Within rigid-ion Morse (force field), Sn3SiO8 (Immm) is found to have a lowest zone-center optical phonon frequency (negative if imaginary) of 129.4 cm^-1.

Within PET-OMat-S (machine-learned potential), delta-WN (applied [0001]–[1-100] shear of +1.5%) is found to have a lowest zone-center optical phonon frequency (negative if imaginary) of 315.1 cm^-1.